DFT results

| Formula | Symmetry | Method | Mean distance from the Fe site to its 12 nearest neighbours [Å] |
|---|---|---|---|
| MnCoFe2Ni2 | P2/m | PBEsol | 2.458 |